Calculated properties

crystal & symmetry & system & method & remark & result \\
\hline
Al7InP6As2 & C2 & - & PBE & - & hole effective mass (harmonic mean over directions) 0.308 m₀; modulus of rigidity (Hill average) 42.88 GPa; modulus of elasticity (Hill average) 108.2 GPa; highest zone-center phonon frequency of the computed cell 438.5 1/cm; mixing energy relative to In4P3As and Al4P3As in the I212121 structure 7.045 meV atom⁻¹ \\
In3GaAlP2As3 & Cm & - & PBEsol & - & hole effective mass (harmonic mean over directions) 0.347 m₀; mixing energy relative to In4AlP2As3 and Ga4AlP2As3 in the Cm structure 6.829 meV atom⁻¹ \\
MgSiO3 & C2/m & - & PBE+D3(BJ) & - & hole effective mass (harmonic mean over directions) 2.571 m₀ \\
In5Al2GaTe8 & C2 & - & LDA & - & hole effective mass (harmonic mean over directions) 0.281 m₀ \\
NaBaPbReO6 & F-43m & - & PBEsol & doubtful & hole effective mass (harmonic mean over directions) 1.950 m₀ \\
ZrSSe & P3m1 & 2D sheet, 5 layers & rev-vdW-DF2 & - & hole effective mass (harmonic mean over directions) 0.215 m₀ \\
Pb5SnO6 & Pm & 2D sheet, 2 layers & rVV10 & - & hole effective mass (harmonic mean over directions) 2.367 m₀ \\
LaGe2TaO8 & I-4m2 & - & PBEsol & doubtful & hole effective mass (harmonic mean over directions) 0.843 m₀ \\
Sc5Al3N8 & Cmm2 & - & PBEsol & - & hole effective mass (harmonic mean over directions) 0.407 m₀ \\
LuOBiS2 & P4/nmm & - & r2SCAN+rVV10 & - & hole effective mass (harmonic mean over directions) 0.165 m₀ \\
CsKSn4Cl10 & I422 & - & r2SCAN & - & hole effective mass (harmonic mean over directions) 1.730 m₀ \\
CdI2-type HfS2 & - & - & LDA & - & hole effective mass (harmonic mean over directions) 0.596 m₀ \\
Y3NbO7 & Cmcm & - & PBEsol & - & hole effective mass (harmonic mean over directions) 2.002 m₀ \\
Cd4SnSiO8 & P2/m & - & PBE+D3 & doubtful & hole effective mass (harmonic mean over directions) 4.481 m₀ \\
TiBr3Cl & P2 & - & PBE+D3(BJ) & doubtful & hole effective mass (harmonic mean over directions) 1.609 m₀ \\
beta-ZrNCl & - & 2D sheet, 1 layer & r2SCAN+rVV10 & - & hole effective mass (harmonic mean over directions) 2.290 m₀ \\
YLuAl2O6 & R32 & - & PBE & - & hole effective mass (harmonic mean over directions) 0.890 m₀; highest zone-center phonon frequency of the computed cell 742.7 1/cm \\
HfSnSiGeO8 & Cmm2 & - & r2SCAN & - & hole effective mass (harmonic mean over directions) 1.586 m₀; modulus of rigidity (Hill average) 129.7 GPa; modulus of elasticity (Hill average) 331.2 GPa; highest zone-center phonon frequency of the computed cell 847.4 1/cm; mixing energy relative to Sn2SiGeO8 and Hf2SiGeO8 in the Cmmm structure 10.22 meV atom⁻¹; VRH Poisson's ratio 0.277 \\
Y2TaNbO8 & C2 & - & PBE & - & hole effective mass (harmonic mean over directions) 1.814 m₀; modulus of rigidity (Hill average) 63.33 GPa; modulus of elasticity (Hill average) 165.4 GPa; highest zone-center phonon frequency of the computed cell 790.7 1/cm; mixing energy relative to YNbO4 and YTaO4 in the C2/c structure 0.458 meV atom⁻¹; VRH Poisson's ratio 0.306 \\
CdTiCl6 & C2 & - & LDA & doubtful & hole effective mass (harmonic mean over directions) 1.792 m₀ \\
Bi2TaSbO8 & Immm & - & PBE & doubtful: the gap is so narrow that the bands may be inverted & hole effective mass (harmonic mean over directions) 1.518 m₀ \\
Zn2SeTe & P3m1 & - & PBE & - & hole effective mass (harmonic mean over directions) 0.195 m₀; modulus of rigidity (Hill average) 23.44 GPa; modulus of elasticity (Hill average) 60.47 GPa; second-order elastic constant C11 80.99 GPa; second-order elastic constant C12 34.81 GPa \\
Sn2S3Se & Cm & - & PBE+D3(BJ) & doubtful & hole effective mass (harmonic mean over directions) 0.894 m₀ \\
CdMg3Se2Te2 & Cmm2 & - & PBEsol & - & hole effective mass (harmonic mean over directions) 0.364 m₀ \\
AlGa3N4 & Cm & - & PBEsol & - & hole effective mass (harmonic mean over directions) 0.530 m₀ \\
MgGeSi2O6 & R3 & 2D sheet, 1 layer & LDA & doubtful & hole effective mass (harmonic mean over directions) 8.927 m₀ \\
AlIn3P2AsSb & Pmm2 & - & PBEsol & doubtful: the gap is so narrow that the bands may be inverted & hole effective mass (harmonic mean over directions) 0.081 m₀ \\
InGaSeTe & R3m & 2D sheet, 2 layers & r2SCAN & - & hole effective mass (harmonic mean over directions) 2.593 m₀ \\
Al5PAs3Sb & Cm & - & r2SCAN & - & hole effective mass (harmonic mean over directions) 0.345 m₀ \\
Al2SeS & P63mc & 2D sheet, 1 layer & PBE+D3 & - & hole effective mass (harmonic mean over directions) 2.490 m₀ \\
Y2Ni2BiSb & R3m & - & BLYP & - & hole effective mass (harmonic mean over directions) 0.215 m₀ \\
La3Y3TaNbO14 & P1 & - & PBEsol & - & hole effective mass (harmonic mean over directions) 1.883 m₀; mixing energy relative to La3Y3Ta2O14 and La3Y3Nb2O14 in the Pm structure 0.045 meV atom⁻¹ \\